DFT results

An O atom (bonded to 1 In, 1 Ga and 1 Zn; 3.28 Å from the defect) at interstitial H (charge -1; as H on metal; nearest metals In at 1.7 Å, In at 3.0 Å, Ga at 3.2 Å, In at 3.3 Å and Zn at 3.6 Å) in amorphous InGaZnO4 of low density (4.75 g/cm³) was studied in r²SCAN (remark: not checked against measurements; a learned potential made the glass; usually not the lowest form at this charge; without the cell's charged background, about 0.2 eV higher per unit of positive charge; with the core hole its sign may differ), where its O 1s XPS binding energy shift (initial-state approximation) referenced to the mean of all O sites in the defect-free film equals 0.00 eV and its ΔEB(O 1s, initial state) with respect to the same site in the defect-free cell equals -0.39 eV.

the reaction Ti(cyclo[CCHCHCHCHCH])(C6H6)* → Ti(C6H6)* + cyclo[CCHCHCHCHCH]* on Si-terminated C49-TiSi2(021) (axes a < c < b) was studied in rev-vdW-DF2 (remark: this method puts whole depositions too far uphill), where its reaction energy with each species adsorbed separately equals -1.10 eV.

Within PBEsol on r²SCAN+rVV10 geometries, a 180° ferroelectric domain wall lying in the (10-10) plane of wurtzite Ga0.917La0.083N (IDB*-type inversion domain wall (zigzag), one random occupation of a 216-site cell) (remark: not checked against measurements) is found to have a DW energy of 210 mJ/m² and a mean ΔEDW,mig (flat wall, single step) of 503 mJ/m².

Within optB86b-vdW, a bilayer of MoSSe (S-Mo-Se from the bottom) on MoSSe (Se-Mo-S from the bottom) sliding from AbA BcB to AbA CaC stacking (sites lettered from the bottom, anions in capitals) (remark: not checked against measurements; sensitive to the choice of valence shells) is found to have an interlayer binding energy per unit area of 25.24 meV/Å², a sliding energy barrier of 16.88 meV per unit cell, an energy barrier per unit area for interlayer sliding of 1.874 meV/Å² and an ideal interlayer shear strength of 510 MPa.

Within ωB97X-D3(BJ), gaseous ClO2F⁺ (doublet, in loosely held pieces, cation of: fluorodioxochlorine) is found to have a harmonic frequency 1 of 6 (lowest to highest) of 66 cm-1, a harmonic frequency 2 of 6 (lowest to highest) of 90 cm-1, a harmonic frequency 3 of 6 (lowest to highest) of 132 cm-1, a harmonic frequency 4 of 6 (lowest to highest) of 553 cm-1, a harmonic frequency 5 of 6 (lowest to highest) of 1223 cm-1 and a harmonic frequency 6 of 6 (lowest to highest) of 1483 cm-1.

Y(MeCp)3 adsorbed on α-cristobalite SiO2(101) with 4.9 single silanols per nm² (molecularly adsorbed at 0.61 per nm²) was studied in r²SCAN+rVV10 (remark: this method missed its lab check), where its E_ads (negative for stable adsorption) equals -1.50 eV.

C bound to the Al vacancy in CuAl2 in I4/mcm (C coordination: 4 Al, vacancy E_f included, C ref.: CH4 with H2 evolved, Al ref.: pure element) was studied in r²SCAN (remark: not checked against measurements), where its heat of solution without zero-point correction equals 3.57 eV and its dissolution energy including zero-point vibrational energy equals 3.01 eV.

Within CCSD(T)//ωB97X-D3(BJ), the gas-phase dissociation SiMe3Cl → SiMe2Cl + CH3 (remark: not checked against measurements) is found to have a bond dissociation energy D_0 of 3.96 eV.

The reaction O-H* + WCl5 → O-WCl4* + HCl at a full inhibitor layer of bis(dimethylamino)dimethylsilane (bound by SiMe2(NMe2)2 + H* → SiC4H12N* + C2H7N; 1.8 per nm²), less one molecule per cell, on amorphous Al2O3 with 7.2 OH/nm² (in-plane cell area 1.11 nm², pressure of the gas 10 Pa) was studied in transition-state theory on optB88-vdW//r²SCAN+rVV10 (remark: not checked against measurements; one patch of a glass that a learned potential made; the slab has a lower form; with estimated vibrations), where its Arrhenius activation energy of the reaction from the adsorbed state at 400 °C equals 0.59 eV, its log10 of the first-order rate constant for reaction of the adsorbed species, in s⁻¹, at 400 °C equals 9.4, its base-10 logarithm of the reverse rate coefficient in s⁻¹ at 400 °C equals 7.7 and its log10 γ (γ = reaction probability per collision) at 400 °C equals 0.0.

Within r²SCAN+rVV10, a cluster of 5 rhodium atoms on the ruthenium (0001) surface with a quarter monolayer of oxygen ordered (2×2) in hcp hollow sites (lowest in energy among the flat-lying isomers) (remark: the slab's magnetism may be an artefact) is found to have a shortest Rh-Rh bond length in the cluster of 2.48 Å, a shortest bond length to surface O of 2.06 Å, a Q_Bader of the cluster of 0.21 e, a cluster net spin magnetic moment from Hirshfeld analysis of 0.0 μB and a binding energy of the cluster to the surface, relative to the free cluster in the same frozen geometry (positive if bound) of 12.36 eV.

The band of the bend of OH bonded to two Zr (the higher in wavenumber of 2 such; 4 modes per cell) at the reacting site before the step O-H* + MoO2Cl2 → O-MoO2Cl* + HCl on hydroxylated monoclinic ZrO2(-111), with 4.5 bridging OH per nm² (1.3 nm² cell) was studied in rev-vdW-DF2 (remark: not checked against measurements), where its absolute IR intensity A per cell (E-field perpendicular to the surface) equals 34 km/mol.

Within RPBE ΔSCF on r²SCAN+rVV10 geometries, a C atom (bonded to 3 H and S) of intact adsorbed MeSH on Mo(110)-(2×1)-O (θ = 1/2, 3-fold hollow sites) (0.89 nm⁻² coverage) (remark: not checked against measurements; at best metastable, as a reacted form is lower) is found to have a core-level C 1s binding-energy shift (relative to C bonded to 3 H and S in gaseous MeSH, after adding the adsorbate-free surface's work function) of -1.44 eV.